* FrOsF6 [R-3m], (10-10)-plane biaxial strain: +1%: HSE06 hybrid DFT calculated energy band gap 3.73 eV
* Cs2KMoBrF5 [I4mm]: DFT (PBEsol) average volume per atom 23.3 Å3/atom
* SnSeTe [C2/m]: HSE06 hybrid DFT calculated energy band gap 0.00 eV
* AuCd5 [P-62m], on the lattice of AuAg5: r2SCAN meta-GGA phonon contribution to the basal-plane electrical resistivity at 300 K 4.813 micro-ohm cm, phonon-limited resistivity along the c axis at 300 K 3.203 micro-ohm cm, e-ph coupling constant 0.192, mean free path le of conduction electrons at 300 K 31.03 nm